Simulation summary

Crystal; Space group; Method; Elastic constant (C45) [GPa]; Elastic constant (C46) [GPa]; Elastic constant (C56) [GPa]
YPSe2S2; P-1; r2SCAN+rVV10; 0.0; -2.7; -3.2